Simulation summary

Within r²SCAN, LiFeHfZrO6 in R3 is found to have a total magnetic moment per atom of 0.5 Bohr magnetons per atom.